DFT results

* intermetallic Sc4Ni2RhGa (R-3m): r2SCAN compression modulus 113 GPa